PBEsol+U gives V substituting for Ni in 2H-BaNiO3 (space group P63/mmc) (1 in 6) a net μ_spin per cell of 1.002 μB and a maximum atom-resolved spin moment of 0.615 μB.

r2SCAN gives the (1 1 0) surface of CoNi3 (space group P4/mmm) (t_film = 5.2 Å) a density of states within about 0.2 eV of the Fermi energy of 1.152 states/eV per atom, a spin polarisation near the Fermi level of -73.57 % and a maximum atom-resolved spin moment of 2.096 μB.

HSE06 predicts that the (0 0 1) surface of KLiCu2Cl4 (space group I222) (t_film = 16.0 Å) has a surface energy γ of 0.07 J/m2.

HSE06 gives the neutral Be vacancy in RbBe2F5 (space group C2) (supercell of 32 atoms) a calculated max. energy gap near EF of 4.990 eV and a calculated ε(lowest unoccupied) − ε(highest occupied) of 4.990 eV.